DFT results

| crystal | case | method | shortest Cu–As bond length, q = -1 [Å] | off-center distance of the Cu dopant, charge state -1 [Å] | shortest Cu–As bond length, q = -2 [Å] | off-center distance of the Cu dopant, charge state -2 [Å] |
|---|---|---|---|---|---|---|
| luzonite-type Ga0.75Al0.25As | Cu atom occupying a Ga lattice site, alloy with ordered site occupancies | r2SCAN | 2.39 | 0.02 | 2.36 | 0.00 |